crystal, case, theory, remark, O 1s BE shift (initial state only) vs. mean O BE of the defect-free film [eV], "O 1s BE shift (initial state only, same atom, defective minus pristine) [eV]"
amorphous InGaZnO4 of low density (5.24 g/cm³), "O atom (bonded to 2 Ga and 1 Zn; 3.53 Å from the defect) at interstitial H (charge -1; as a hydroxyl; nearest metals Ga at 2.3 Å, Zn at 2.6 Å, Ga at 2.7 Å, Ga at 3.0 Å and In at 3.6 Å)", DFT (r2SCAN), "not checked against measurements; a learned potential made the glass; metals trap two of the electrons, and in HSE06 such forms are almost never as stable as charge +1; without the cell's charged background, about 0.2 eV higher per unit of positive charge; with the core hole its sign may differ", -0.28, 0.09